| compound | space group | method | remark | result |
|---|---|---|---|---|
| Rb2U3O8(IO3)4 | P-1 | r²SCAN | - | G 15.6 GPa; Young's modulus 37.6 GPa; transverse contraction ratio 0.21; crystallographic density D_x 5.67 g/cm^3; K 18.1 GPa; universal anisotropy index A^U 2.4 |
| Y3NbN4 | Cmmm | r²SCAN | - | formation energy from the elements -1.73 eV atom⁻¹ |
| tetragonal HfNiIrGa | I-4m2, tetragonal | r²SCAN | - | optical dielectric constant (real part, 633 nm) 7.0; ε_2 at 633 nm 32 |
| tetragonal Pd2AuAl | P4/mmm, tetragonal | r²SCAN | - | volume per atom 15.1 Å3/atom |
| tetragonal UNiP2 | I4/mmm, tetragonal | r²SCAN | - | absolute value of the spin moment μ_S at the U site (SOC included) 1.64 μ_B; absolute value of the spin moment μ_S at the Ni site (SOC included) 0.43 μ_B; net spin moment μ_S from a spin-orbit calculation 1.35 μB per formula unit |
| triclinic Au5Si2Bi2 | P-1, triclinic | r²SCAN | - | average Au Bader charge -0.66 e; average Si Bader charge 1.07 e; average Bi Bader charge 0.58 e |
| monoclinic Ra2AcRuO6 | C2/m, monoclinic | r²SCAN shifted to the HSE06 gap | - | computed onset energy in excess of the band gap E_g 0.51 eV; energy at which direct absorption first reaches 10 per micrometre 3.11 eV; absorption coefficient at 589 nm from direct transitions 0.00 per μm; limiting efficiency of a 0.5-micrometre-thick solar cell based on the direct absorption spectrum 4.5 % |
| monoclinic Rb2ZrCl4F2 | C2/m, monoclinic | r²SCAN+rVV10 | - | nearest-neighbour bond length d(Zr–F) 1.98 Å; nearest-neighbour bond length d(Zr–Cl) 2.49 Å; nearest-neighbour bond length d(Rb–F) 2.82 Å |
| tetragonal Ba2PdGa3Sn4 | P-4m2, tetragonal | r²SCAN | - | Ba 5p PDOS per atom integrated over occupied states 6.0; barium 5p band centre (filled states only, Fermi level at zero) -14.08 eV; Pd 4d PDOS per atom integrated over occupied states 9.5; palladium 4d band centre (filled states only, Fermi level at zero) -2.78 eV; Ga 4s PDOS per atom integrated over occupied states 1.3; gallium 4s band centre (filled states only, Fermi level at zero) -6.57 eV |
| Ca2Rh2Zn | Immm | r²SCAN | - | CIELAB lightness L* 75; a* coordinate in CIELAB color space 0.00; b* (CIELAB color) 4; C* 4 |
| triclinic BaHgP2O7 | P-1, triclinic | r²SCAN shifted to the HSE06 gap | - | RI (long-wavelength limit) 1.75; high-frequency dielectric constant 3.05; n(589 nm) 1.77; double refraction at long wavelengths 0.044; birefringence at 589 nm 0.050; ν_d 47 |
| monoclinic Sr8MgPt2 | C2/m, monoclinic | r²SCAN | - | Fermi-level density of states g(E_F) in the presence of SOC 0.88 per eV per atom |
| rhombohedral Hf2InN | R-3m, rhombohedral | r²SCAN | metallic, and in good metals electrons carry most of the heat | electron thermal conductivity k_e at 300 K (WF law) 31 W/(m·K); B/G 1.78; longitudinal acoustic velocity 4.70 km/s; speed of sound (transverse waves) 2.66 km/s; mean acoustic wave velocity 2.96 km/s; Θ_D 345 K; lower limit of lattice thermal conductivity 0.85 W/(m·K) |
| cubic VCo7 | Fm-3m, cubic | r²SCAN | metallic, and in good metals electrons carry most of the heat | B/G 1.72; longitudinal acoustic velocity 6.04 km/s; speed of sound (transverse waves) 3.45 km/s; mean acoustic wave velocity 3.84 km/s; Θ_D 514 K; lower limit of lattice thermal conductivity 1.5 W/(m·K) |
| cubic YSc3Fe | Pm-3m, cubic | r²SCAN | - | volume magnetization μ_0M 0.023 T; spin polarization at E_F 6 % |
| tetragonal Zr4InBi2 | I-42d, tetragonal | r²SCAN | - | R at λ = 450 nm 45 %; R at λ = 550 nm 45 %; R at λ = 633 nm 48 %; R at λ = 650 nm 49 % |